Task: estimate the DFT (PBEsol) result for InN$_4$Sc$_2$Y in P4/mmm, #123 (remark: doubtful).
Answer: directionally averaged hole effective mass (harmonic mean) 0.549 m_0

Task: estimate the DFT-LDA result for Ta2NbSe6H3 in Cm.
Answer: directionally averaged hole effective mass (harmonic mean) 0.987 m_0

Task: estimate the DFT (PBEsol) result for Cd$_4$PbS$_4$Se in R3m, #160.
Answer: directionally averaged hole effective mass (harmonic mean) 0.386 m_0

Q: What does MS2 give for GaAl3As3Sb in P3m1?
A: The directionally averaged hole effective mass (harmonic mean) is 0.276 m_0.